DFT results

intermetallic RhCoNiAl3 (P3m1, #156), (11-20) facet, film 8.2 angstroms in thickness by r²SCAN (remark: doubtful) => surface energy 2.0 J/m²